{"compound": "Na2SnGeCl6", "space_group": "R3", "system": "-0.5% uniaxial strain along [1-100]", "method": "HSE06", "calculated band gap [eV]": 4.6}
{"compound": "GeSi2C2Sn", "space_group": "P3m1", "method": "r2SCAN+D3(BJ)", "energy of formation [eV/atom]": 0.4}
{"compound": "B6Sb5P", "space_group": "P31m", "system": "+1.5% shear strain between [11-20] and [0001]", "method": "r2SCAN", "lowest optical phonon at the zone centre (negative if imaginary) [cm⁻¹]": 103.5}
{"compound": "CrFe2Pd2", "space_group": "I4/mmm", "system": "at 1.5 GPa", "method": "PBEsol", "remark": "doubtful; without LO-TO splitting", "top optical phonon [cm-1]": 252}
{"compound": "Nb2WTiC4", "space_group": "P3m1", "method": "LDA", "energy of formation [eV/atom]": -0.2}
{"compound": "HfZrCO", "space_group": "P4/mmm", "method": "HSE06", "remark": "doubtful: it includes the strain energy of another functional's geometry", "energy of formation [eV/atom]": -1.8}
{"compound": "InGa3P2As2", "space_group": "R3m", "system": "+3.38% shear strain between [0001] and [1-100]", "method": "DD-r2SCANH", "calculated smallest direct gap [eV]": 1.041}
{"compound": "NiCu3", "space_group": "Cmmm", "method": "r2SCAN", "phonon-limited resistivity at 300 K [μΩ cm]": 3, "expt.": "Cu0.75Ni0.25 (alloy, Fm-3m): resistivity 30.6 μΩ cm (polycrystal, 293 K, annealed, nominal composition)"}
{"compound": "KAlSbH", "space_group": "R3m", "method": "r2SCAN", "energy of formation [eV/atom]": -0.4}
{"compound": "B3As2Sb", "space_group": "P3m1", "system": "-2.25% biaxial strain in the (10-10) plane, other dimensions held", "method": "r2SCAN", "mean distance to the nearest neighbour [Å]": 2.058, "shortest distance from As to its first shell of neighbours [Å]": 2.015, "longest distance from As to its first shell of neighbours [Å]": 2.118}
{"compound": "BaSr2ZrAl2O9", "space_group": "P-3m1", "system": "+1% biaxial strain in the (0001) plane, other dimensions held", "method": "PBEsol", "lowest optical phonon at the zone centre (negative if imaginary) [cm⁻¹]": 99.47}
{"compound": "body-centered cubic potassium metal", "system": "+1% biaxial strain in the (001) plane", "method": "AM05", "density of states within about 0.2 eV of the Fermi level [states/eV per atom]": 0.757, "mean Fermi velocity [10⁵ m/s]": 8.244, "energy relative to the unstrained cell [meV/atom]": 0.122, "mean in-plane stress, positive in tension [GPa]": 0.035}
{"compound": "NbV2CN2", "space_group": "Amm2", "method": "r2SCAN", "density [g/cm³]": 6.816, "mean distance to the nearest neighbour [Å]": 2.117, "lattice constant a [Å]": 2.729, "lattice constant b [Å]": 2.849, "lattice constant c [Å]": 14.71, "mean distance from the V site to its 6 nearest neighbours [Å]": 2.117}
{"compound": "L12 Pt3Ag", "space_group": "Pm-3m", "system": "+1.6% biaxial strain in the (001) plane", "method": "HSE06", "density of states within about 0.2 eV of the Fermi level [states/eV per atom]": 0.644, "mean Fermi velocity [10⁵ m/s]": 5.438, "energy relative to the unstrained cell [meV/atom]": 3.547, "mean in-plane stress, positive in tension [GPa]": 2.419}
{"compound": "Ag5SnSb", "space_group": "P4/mmm", "method": "PET-OMat-S (machine-learned potential)", "remark": "doubtful: it relaxed to a cell whose proportions differ from the given one's by over 8%", "shear modulus (Hill average) [GPa]": 13.93, "Young's modulus (Hill average) [GPa]": 39.09, "elastic constant C11 [GPa]": 80.62, "elastic constant C12 [GPa]": 53.33, "elastic constant C13 [GPa]": 66.71, "elastic constant C33 [GPa]": 80.69}
{"compound": "VW", "space_group": "Amm2", "method": "LAK", "remark": "doubtful", "density of states within about 0.2 eV of the Fermi level [states/eV per atom]": 0.953}
{"compound": "Ti5NbAl2C4", "space_group": "P3m1", "method": "PBEsol", "bulk modulus [GPa]": 174}
{"compound": "PbSnSSe", "space_group": "P2/m", "method": "r2SCAN+rVV10", "volume [Å³/atom]": 27}
{"compound": "In3Al2P3As2", "space_group": "Imm2", "method": "r2SCANh", "calculated band gap [eV]": 1.8}
{"compound": "AuNi2In", "space_group": "I-4m2", "method": "optB88-vdW", "volume [Å³/atom]": 15}
{"compound": "V6CN2", "space_group": "P312", "system": "on the lattice of Ta6CN2", "method": "HSE06", "calculated band gap [eV]": 0.0}
{"compound": "BaPdO3", "space_group": "P6_3mc", "method": "PBEsol", "lowest optical phonon at the zone centre (negative if imaginary) [cm⁻¹]": 82.29, "mean electronic relative permittivity": 5.710, "long-wavelength refractive index (mean over directions)": 2.390, "birefringence (extraordinary less ordinary index)": 0.656}
{"compound": "ordered In0.75Al0.25As", "space_group": "Pm", "method": "GW (G0W0 from HSE06)", "calculated smallest direct gap [eV]": 1.085}
{"compound": "Ta2Pt", "space_group": "I4/mmm", "method": "r2SCAN", "density of states within about 0.2 eV of the Fermi level [states/eV per atom]": 0.917, "mean Fermi velocity [10⁵ m/s]": 4.049}